Simulation summary

## MgYLuNi9 (space group R3m)
PBEsol results
density of states within about 0.4 eV of the Fermi energy: 1.023 states/eV per atom
spin polarisation near the Fermi level: -15.24 %
shear modulus (VRH average): 70.55 GPa
aggregate Young's modulus Y (VRH): 184.0 GPa
C11: 252.3 GPa
C12: 116.1 GPa

## AuCu2In4, (100) film, thickness: approx. 11 Å, indexing: ordered cell, substitution: Cd for outermost In
HSE06 results
work function: 3.88 eV

## Y2Ni3Cu(10-10) surface (space group P6_3/mmc), 13.2 Å thick
LDA results
density of states within about 0.2 eV of the Fermi energy: 0.676 states/eV per atom

## Mg3Cd3S4Te2 (space group P3m1), neutral vacant Cd site (next to 1 S and 3 Te), 48-atom cell, chemical potentials of the pure elements
PBEsol+D3(BJ) results
remark: doubtful: it includes the strain energy of another functional's geometry
formation energy: 1.95 eV

## MnAl5 (space group P2_1/m), Sn dopant on an Al site (site 4 of 4), 1 in every 30 substituted
r2SCAN results
density of states within about 0.4 eV of the Fermi energy: 0.454 states/eV per atom

## ZrPt2S3Se3 (space group P3m1), Te dopant on a Se site (site 2 of 3), 1 in every 12 substituted
HSE06+D3(BJ) results
substitution energy E_sub: 0.30 eV

## MgCd3Se2Te2 (space group Cmm2), Al substituting for Cd (site 1 of 2), 1 in 12
PBEsol results
theoretical largest Eg near the Fermi energy: 0.775 eV
theoretical highest occupied to lowest unoccupied eigenvalue gap: 0.000 eV

## Ga4AlP3As2(11-20) surface (space group R3m), 3.9 Å thick
r²SCAN+SOC results
remark: doubtful: it includes the strain energy of another functional's geometry
surface energy: 0.66 J/m^2